DFT results

| compound | space group | functional | result |
|---|---|---|---|
| rhombohedral K3La3TiS8 | No. 166 | r2SCAN+rVV10 | formation enthalpy -2.01 eV/atom |
| triclinic Ni(PF6)2 | No. 2 | r2SCAN+U+rVV10 | electron occupation of the 3d subshell per nickel atom 8.1; normalized first moment of the occupied Ni 3d projected density of states about the VBM -1.58 eV; electron occupation of the 3p subshell per phosphorus atom 0.8; normalized first moment of the occupied P 3p projected density of states about the VBM -5.83 eV; electron occupation of the 2p subshell per fluorine atom 5.5; normalized first moment of the occupied F 2p projected density of states about the VBM -2.69 eV |